Simulation summary

(Zr_WV_S) pair in suspended monolayer 2H-WS2 was studied in HSE06 (remark: such sites, shapes and spins missed their lab check), where its Bader (QTAIM) charge of the Zr atom, q = -1 equals 1.82 e, its net spin polarization N_↑ − N_↓ in the -2 charge state equals 0.0 μB, its shortest Zr–S bond length, charge state -2 equals 2.50 Å and its Bader (QTAIM) charge of the Zr atom, q = -2 equals 1.81 e.